- CaMg4Hg (Cmcm, No. 63): DFT (r2SCAN) net moment 0.00 μB/atom
- CsUO3Cl (C2/m, No. 12): DFT (r2SCAN) net moment 0.00 μB/atom
- CdAlCl4 (P-3, No. 147): DFT (r2SCAN) net moment 0.00 μB/atom
- IrPtBeB2 (P4/nmm, No. 129): DFT (r2SCAN) net moment 0.00 μB/atom
- Li3RhPd (R-3m, No. 166): DFT (r2SCAN) net moment 0.00 μB/atom
- BaGe5 (P6/mmm, No. 191): DFT-PBEsol net moment 0.00 μB/atom
- MgNH (P4/nmm, No. 129): DFT (r2SCAN) net moment 0.00 μB/atom
- KNaRhH5 (Pmmm, No. 47): DFT (r2SCAN) net moment 0.00 μB/atom
- SrPtGa3 (Cmcm, No. 63): DFT (r2SCAN) net moment 0.00 μB/atom
- TiRuGe (Ima2, No. 46): DFT (r2SCAN) net moment 0.00 μB/atom
- Cs2K8U5O20 (C2/m, No. 12): DFT (r2SCAN) net moment 0.00 μB/atom
- BiSb(PO4)2 (Pm): DFT (r2SCAN) net moment 0.00 μB/atom
- VCuBe4 (R-3m): DFT (r2SCAN) net moment 0.00 μB/atom
- La6SnSb (Fm-3m, No. 225): r2SCAN+rVV10 net moment 0.00 μB/atom
- ScOF (I41md): DFT (r2SCAN) net moment 0.00 μB/atom
- CaHgBr4 (C2/m, No. 12): r2SCAN+rVV10 net moment 0.00 μB/atom